First-principles data

C-on-O substitutional defect near the amorphous SiO2/amorphous InGaZnO4 heterointerface, 1.2 Å into the a-SiO2 from interface 1 by r2SCAN (remark: one site in one model; one charge is only metastable; includes a wider rearrangement of the stack; the same calculation in HSE06 missed its lab check) -> thermodynamic charge-state transition energy (+2/+1) measured from the valence band top of amorphous InGaZnO4 3.25 eV, thermodynamic charge-state transition energy (+2/-1) measured from the valence band top of amorphous InGaZnO4 2.06 eV
otherwise H-covered diamond(110), reaction Cl* → Cl(g) (desorption of a radical) at a surface C atom, a neighbouring C bears H, 1.07 nm² cell by RPBE//r2SCAN+rVV10 (remark: not checked against measurements) -> desorption energy, ΔE_des 2.57 eV
amorphous HfO2 on amorphous InGaZn4O7, Ga atom (bonded to 3 O at 1.76 to 1.80 Å; 1.8 Å from the defect's centre; 2.7 Å into the amorphous InGaZn4O7 from the interface) at an O vacancy (charge +2; 2.0 Å into the amorphous InGaZn4O7 from the interface) in a stack by HSE06 (remark: one small model of the interface; includes a wider rearrangement of the stack; atoms move off their sites) -> Ga IAO charge (ground state) 1.05 e
methylated silica glass (SiCOH) with equal numbers of methyl groups and Si atoms (simulation cell Si22C22O33H66), reaction Si-CH3 + CH3OH → Si-OCH3 + CH4 of one molecule with one Si-CH3 bond, lowest identified by screening such bonds by r2SCAN on r2SCAN+rVV10 geometries (remark: barely checked against measurements; the glass is a bond-switching model; probably about 0.2 eV too low, to judge by coupled cluster on molecules) -> saddle-point energy (isolated molecule + pristine glass taken as zero) 1.77 eV
(111)-oriented β-PbF2 surface, reaction Pb(HCOO)* + F* + HCOOH(g) → Pb(HCOO)2* + HF(g) at a top Pb atom (originally bonded to 7 F), cell area 1.35 nm² by HSE06-D3(BJ)//r2SCAN+rVV10 (remark: not checked against measurements; may include a rearrangement of the surface) -> energy of reaction for ligand uptake 0.03 eV
hydroxylated α-cristobalite SiO2(101) (single silanols, 4.9 OH/nm²), reaction Ga-O-H* + SiCl4 → Ga-O-SiCl3* + HCl (next cycle's ligand exchange; following O-H* + GaMe3 → O-GaMe2* + CH4 and then O-GaMe2* + H2O → O-GaMe(OH)* + CH4 and then O-GaMe(OH)* + H2O → O-Ga(OH)2* + CH4; the grafted Ga is bonded to one O and one OH of the surface), simulation cell of area 1.63 nm² by r2SCAN+rVV10 (remark: this method missed its lab check on barriers; a lower path may exist; the saddle covers only part of the step; the starting surface has a lower form) -> activation energy from the adsorbed state 0.42 eV, transition-state energy relative to the separated reactants -0.08 eV, reverse barrier from the adsorbed products 0.92 eV, maximum rise in energy from any state to a later one on the full reaction and desorption profile 0.42 eV
amorphous sp²-bonded BN, reaction B-N + H2S → B-SH + H-N of one molecule with one B-N bond, at one 1.42 Å bond picked as typical, with the attacked B bonded to 3 N, and the leaving N to 3 B at angles of 102° and 115° to the bond by rev-vdW-DF2 on r2SCAN+rVV10 geometries (remark: the same calculation in r2SCAN+rVV10 missed its lab check on reaction energies; the glass is a bond-switching model; the attacked bond doesn't fully break) -> overall reaction energy from the free gas molecule and guest-free glass to the product (negative if downhill) 0.69 eV
2H-AlN, Sn(Al) center, charge 0, spin 1/2, about Cs symmetry, nucleus: N with 3 Al at 1.89 to 1.91 Å and 1 Sn at 2.10 Å, 2.1 Å from the atom with the most spin by HSE06 (remark: this charge is never the stable one) -> l = 1 component of the spin population in the atom's PAW sphere 0.006 electrons
monoclinic ZrO2 [P21/c], Nb on Zr's site next to a vacancy of O, charge 0, spin 1/2, on the O site with 4 Zr at a mean 2.21 Å, about C1 symmetry, nucleus: Zr with 6 O at 2.07 to 2.22 Å, 3.39 Å from the atom with the most spin by DD-PBE0 on HSE06 geometries (remark: not checked against measurements) -> e²qQ/h (⁹¹Zr) -41.2 MHz
(-111) face of monoclinic-phase HfO2 hydroxylated to 2.3 terminal and 2.3 bridging OH nm⁻² with 2.3 coadsorbed H2O nm⁻², C atom (in C6H19HfN3; bonded to 3 H and N; C-N 1.47 Å; one of 2 alike) of reacted Hf(NMe2)4 (split into C6H19HfN3 (with H from the slab, on Hf and O) and C2H7N (with H from the slab, with no bond to the surface)), adsorbed at a surface density of 0.76 × 10¹⁴ per cm² by r2SCAN ΔSCF on r2SCAN+rVV10 geometries (remark: its lab check passed, but had no case like this; other products may be lower) -> C 1s core ionization energy (relative to the vacuum level of the surface with no adsorbate, calibrated using one experimental peak) 291.28 eV
Nb grain-boundary diffusion in the Σ = 11 (113)[1-10] symmetric tilt GB of FCC Rh by PBEsol (remark: the same calculation in r2SCAN missed its lab check) -> E_seg relative to the most stable bulk Rh site (negative = bound) -0.06 eV
reaction MoO2F2* + Al* → MoO2F* + AlF* on Mo(110) precovered with 14.3 Al per nm², A = 1.12 nm² by r2SCAN+rVV10//rev-vdW-DF2 (remark: the same calculation in rev-vdW-DF2 missed its lab check on clean surfaces' barriers; an adsorbed state may be short-lived; it may split as it lands; the path may rise further; only an estimate, as no saddle converged; further bonds break past the saddle) -> barrier height from the separately adsorbed reactants 1.13 eV
In-Ga-Zn oxide (amorphous, 2:1:3 metal atomic ratio), O atom (bonded to 2 In, 1 Ga and 1 Zn; 3.39 Å from the defect) at an O vacancy (charge +2; the missing O was bonded to 3 In and 1 Zn; nearest metals In at 2.3 Å, In at 2.3 Å, In at 2.4 Å, Zn at 2.8 Å and Zn at 3.3 Å) by r2SCAN (remark: not checked against measurements; a learned potential made the glass; without the cell's charged background, about 0.2 eV higher per unit of positive charge; with the core hole its sign may differ) -> initial-state O 1s core-level shift (CLS) from the mean O binding energy in the defect-free film 0.31 eV, O 1s binding energy shift in the initial-state approximation, relative to the same atom without the defect -0.03 eV
aqueous cleavage of the Si-O bond of Si(OH)3-OC2H5 (a cluster model of deposited SiO2) by water, associative route in pure H₂O, 3 explicit waters in addition to the reactants by ωB97M-V/SMD//B3LYP-D4 (remark: this method missed its lab check) -> free energy of the pre-reaction complex with respect to the isolated reactants at 25 °C 9.7 kJ/mol, relative Gibbs energy of TS1 (Si-O formation, 25 °C, separated reactants taken as zero) 60.0 kJ/mol, relative Gibbs energy of intermediate 1 (adduct, 25 °C, separated reactants = 0) 59.2 kJ/mol, free energy of intermediate 2 (an adduct) with respect to the isolated reactants at 25 °C 94.0 kJ/mol, relative Gibbs energy of intermediate 3 (adduct, 25 °C, separated reactants = 0) 55.2 kJ/mol, free energy of the product complex with respect to the isolated reactants at 25 °C 10.4 kJ/mol
the aqueous cleavage of the Si-O bond of Si(CH3)F2-OSiH3 (a cluster model of a low-k organosilicate) by HF, 3 further explicit waters, etchant at 1 mol/L, associative path by ωB97M-V/SMD//B3LYP-D4 (remark: this method missed its lab check) -> free energy of the product complex with respect to the isolated reactants at 25 °C 32.0 kJ/mol
4H-SiC, substitutional vanadium on the silicon site adjacent to substitutional aluminum on the silicon site, lowest-energy structure taken separately for each charge by HSE06 (remark: the pair may not be bound; not checked against measurements) -> (-1/-2) double acceptor level above the valence band 2.58 eV, pressure dependence of the (-1/-2) level above E_V, d(E_T − E_V)/dP 17 meV/GPa, d[E_C − ε(-1/-2)]/dP -15 meV/GPa